Computed values

Calculations on Ga2NAs (P-4m2) with PBEsol yield a total energy with respect to the Pmn21 structure of 108.1 meV per atom.